Simulation summary

[the DFT code (rVV10)] Cd-MOF-74 with Mn substituted at 3 of the six metal sites and F on the linker rings: host–guest binding energy for PH3 = 75.4 kJ mol⁻¹, D_calc = 1.35 g/cc, largest free sphere diameter = 11 angstrom